Calculated properties

At the DFT (r2SCAN) level, a CaFeGe₂O₆(001) slab (space group C2/c) (7.8 Å film) shows an ionization potential (IP) of 3.79 eV. According to DFT (PBEsol), a MgCdZnTe₃(010) slab (space group Imm2) (11.2 Å film) has an ionization potential (IP) of 5.37 eV.